{"compound": "CuZn3Ga", "space_group": "Cmcm", "system": "(110) surface, 8.1 Å film", "method": "GGA-PBEsol", "work function [eV]": 4.30}
{"compound": "RuTa", "system": "film, in (010) orientation,, approximately 10 Å thick, with Cu on the outermost Ru sites", "method": "HSE", "D(E) averaged from about 0.2 eV below to about 0.2 eV above E_F [states/eV per atom]": 0.513}
{"compound": "Ir2InO6", "space_group": "P-31m", "system": "(11-20) surface, 7.7 Å film", "method": "r²SCAN", "remark": "doubtful: the cells may differ in a second way, such as a distortion that only some of them made, so their differences needn't come from the stated change", "surface energy γ [J m-2]": 1.62}
{"compound": "ordered GeS₀.₅Se₀.₂₅Te₀.₂₅(11-20)", "space_group": "No. 160", "system": "9.8 Å slab", "method": "GGA-PBEsol", "computed lowest direct band-gap energy E_dir [eV]": 0.745}
{"compound": "Pt₃Zr₂S₅Se₅", "space_group": "No. 156", "system": "iodine on the selenium site (site 5 of 5), 1 out of 15", "method": "rVV10", "D(E) averaged from about 0.4 eV below to about 0.4 eV above E_F [states/eV per atom]": 0.230}
{"compound": "GaIn₂N₃(10-10)", "space_group": "No. 164", "system": "8.3 Å slab", "method": "TASK", "work function [eV]": 5.07}
{"compound": "CdI2-type NiO₂", "method": "HSE06+D3(BJ)", "computed widest DOS gap near the Fermi level E_F [eV]": 2.390, "computed gap between the highest occupied and lowest unoccupied levels [eV]": 2.390}
{"compound": "Sc2TeSe", "space_group": "R-3m", "system": "neutral Se interstitial, 28-atom cell", "method": "GGA-PBEsol", "D(E) averaged from about 0.4 eV below to about 0.4 eV above E_F [states/eV per atom]": 0.557}
{"compound": "Zn₅Au(010)", "space_group": "No. 11", "system": "4.0 Å slab", "method": "HSE12s", "computed VBM–CBM gap [eV]": 0.00}
{"compound": "Au₃Sb₂(010)", "space_group": "No. 72", "system": "22.7 Å slab", "method": "PET-OMAD-S (machine-learned potential)", "surface energy γ [J m-2]": 0.45}
{"compound": "C54 TiSi2", "space_group": "Fddd", "system": "Ag substituting for Si, 1 in 24", "method": "BEEF-vdW", "D(E) averaged from about 0.4 eV below to about 0.4 eV above E_F [states/eV per atom]": 0.448}
{"compound": "Rb4PtAs2", "space_group": "R-3m", "system": "(11-20) surface, 5.8 Å film", "method": "r²SCAN", "surface energy γ [J m-2]": 0.22}
{"compound": "IrCrTi₂(110)", "space_group": "No. 225", "system": "6.4 Å slab", "method": "PBEsol+DMFT", "largest lasting magnetic moment of any d shell in the paramagnetic regime [Bohr magnetons]": 3.754, "highest instantaneous on-site magnetic moment of the d electrons [Bohr magnetons]": 3.951}
{"compound": "SnSb₂Te₄", "space_group": "No. 166", "system": "cobalt on the antimony site, 1 out of 8", "method": "TM", "computed gap between the highest occupied and lowest unoccupied levels [eV]": 0.186}
{"compound": "BiAs₃", "space_group": "No. 166", "system": "neutral bismuth monovacancy, simulation box of 32 atoms", "method": "LDA", "D(E) averaged from about 0.4 eV below to about 0.4 eV above E_F [states/eV per atom]": 0.302}
{"compound": "Pd₃ZrGe₃Si", "space_group": "No. 6", "system": "neutral germanium monovacancy (next to 4 Ge, 5 Pd and 1 Zr), simulation box of 32 atoms", "method": "r²SCAN", "mean radial displacement of the defect's first coordination shell (positive outward) [angstrom]": -0.123, "maximum change in position of a host atom [angstrom]": 0.502}